B1 MgO, Na_Mg-Na_Mg, charge -1, spin 1/2, about C2v symmetry, nucleus: Mg with 6 O at 2.07 to 2.19 Å, 4.49 Å from the atom with the most spin, mean of 2 alike
functional: DFT-HSE06
remark: HSE06, which gave the structure, may spread the hole too far
²⁵Mg NQCC: 3.62 MHz
η_EFG: 0.01
net unpaired spin inside the atomic Voronoi polyhedron: 0.001 electrons